polar orthorhombic (Pca21) Hf0.5Zr0.5O2 with Sc on 12.5% of the cation sites and Mo on 6.25% of the cation sites, stress-free, one quasi-random Hf13Zr13Sc4Mo2O64 cell, single domain, axis 1 the long one and 3 along the polarization as counted from fluorite by HSE06 hybrid DFT (remark: not checked against measurements) => e33 -2.04 C m⁻², e31 -3.34 C m⁻², e32 -2.13 C m⁻², e15 -0.58 C m⁻², e24 0.38 C m⁻²
ordered Hf₀.₅Zr₀.₅O₂ (Pc, monoclinic), complex of the H interstitial and Y substituting for Hf, polar orthorhombic phase, Hf and Zr in alternate (001) planes, charge -1, spin 1/2, about C1 symmetry, nucleus: H with 1 O at 1.02 Å, 1 Y at 2.41 Å, 1 Hf at 2.42 Å and 1 Zr at 2.57 Å, part of the defect, 2.57 Å from the atom with the most spin by r2SCAN on HSE06 geometries (remark: this charge is never the stable one) => ¹H isotropic hyperfine coupling constant 42.1 MHz, ¹H dipolar hyperfine coupling T (A∥ = a_iso + 2T) 20.0 MHz, net unpaired spin inside the atomic Voronoi polyhedron 0.226 electrons
BaSnO₃ (Pm3̄m, cubic), cubic perovskite structure, in tension along [111], other stresses relaxed by r2SCAN meta-GGA (remark: past the first instability in r2SCAN) => transverse strain ε_⊥ orthogonal to [11̄0] and the load under an applied tensile strain of 27.5% -3.8 %, transverse strain ε_⊥ orthogonal to [11̄0] and the load under an applied tensile strain of 30% -3.9 %, transverse strain ε_⊥ orthogonal to [11̄0] and the load under an applied tensile strain of 32.5% -4.1 %, transverse strain ε_⊥ orthogonal to [11̄0] and the load under an applied tensile strain of 35% -4.2 %, transverse strain ε_⊥ orthogonal to [11̄0] and the load under an applied tensile strain of 37.5% -4.3 %, transverse strain ε_⊥ orthogonal to [11̄0] and the load under an applied tensile strain of 40% -4.5 %
Al(CH₃)₃F(a) → Al(CH₃)₃(a) + F(a) on Al-terminated Al₃Ta(110) predosed to a coverage of 8.6 C atoms/nm², 1.4 nm² cell by rev-vdW-DF2 (remark: the layer has a lower arrangement that the search missed; the surface itself rearranges; counts from the reactant's rearranged layer; may include a further rebuilding of the surface; further bonds break past the saddle) => TS Al···F distance (bond cleavage) 3.17 angstrom, absolute value of the transition-state imaginary frequency, frozen slab 59 cm-1, ZPVE correction to the forward barrier height -0.06 eV
CH₃CH(CH₃)NCH(a) → CH₃C(CH₃)NCH(a) + H(a) on the Al-terminated (100) face of NiAl by rev-vdW-DF2 (remark: not checked against measurements) => ΔE_rxn (species adsorbed separately) 0.52 eV
hydroxylated β-Ga2O3(010), with 5.8 terminal OH and 5.8 bridging OH per nm², Hf atom (in C8H26HfN4; bonded to 4 N, and to 2 O of the surface) of reacted Hf(NMe2)4 (turned into C8H26HfN4 (with H2 from the slab, on O)), coverage 0.73 per nm² by r2SCAN on r2SCAN+rVV10 geometries (remark: other products may be lower) => Bader atomic charge q(Hf) in the electronic ground state 2.53 e, Bader atomic charge q(Hf) in the core-hole final state, hole charge counted 2.55 e, core-hole-induced increase in the adsorbate's Bader electron count (overestimates CT) 0.26
[Rh(NH₃)₅(H₂O)]^3+ + NH₃ <=> [Rh(NH₃)₆]^3+ + H₂O (aqueous) by PBE0-D3(BJ)/SMD//B3LYP-D4 with 12 explicit outer waters (remark: the same calculation in ωB97M-V/SMD missed its lab check; the method's mean absolute error on like measurements is 3.3 log units) => log10 K_assoc at T = 25 °C 6.6
alpha-Al₂O₃, Te substituting for O, net spin 0 μB at charge 0 and 1 μB at charge -1 by DD-r2SCAN (remark: one charge is never the lowest (negative U)) => configuration-coordinate difference ΔQ between the q = 0 and q = -1 equilibrium geometries 6.88 amu^½ Å, largest atomic displacement between the 0 and -1 charge states 0.82 angstrom